formula	system	theory	remark	result
interstitial O near the interface of monoclinic HfO2(001) on amorphous SiO2	2.2 Å into the monoclinic HfO2 from interface 1, bonded to 2 Hf + 1 O at charge +2, bonded to 2 Hf + 1 Si at charge -2	HSE06	one site in one model; its depth differs with its charge	net magnetic moment (spin only) in charge state +1 1 Bohr magnetons; minimum bond length at the O atom (O–O bond), charge state +1 1.298 Å; IAO charge of the O atom, charge state +1 -0.27 e; highest Hirshfeld atomic spin density, on O, q = +1 0.56 Bohr magnetons
near-interfacial V_O defect containing 2 added H atoms, a-ZrO₂ on a-SiO₂	0.3 Å into the amorphous ZrO2 from interface 1	HSE06	one site in one model	net magnetic moment (spin only) in charge state -2 0.00 Bohr magnetons